Computed values

Mg2Al2O5 in P63/mmc / DFT-PBEsol / volume 10 Å³ per atom
Cd6S5Te in R3, +1% [1-100] uniaxial strain / DFT-HSE06 / volume 27 Å³ per atom